DFT results

Calculations on TaVN$_2$ in P-6m2, no. 187 (at 3 GPa) with DFT-LDA yield a density of electronic states g(E) within roughly 0.2 eV on either side of the Fermi level of 0.111 states/eV per atom.
With r²SCAN, we obtain for HfGe$_2$SiO$_8$ in C2/m, no. 12 a CBM effective mass of 0.37 m0.
With PBEsol+SOC, we obtain for TiIr$_2$PtSi$_4$ in Pm, no. 6 a computed E$_{gap}$ of 0.00 eV.
Calculations on Sc2V2CoCu in P4/mmm with BLYP (remark: doubtful: it includes the strain energy of another functional's geometry) yield a formation energy per atom of -0.01 eV atom⁻¹.